SnZnSSe [R3m], sheet, 3-layer by rSCAN (remark: doubtful) => electron affinity (EA) 3.98 eV
Pd5Te [C2/m], (010) surface, 7.9 Å film by HSEsol => workfunction 4.58 eV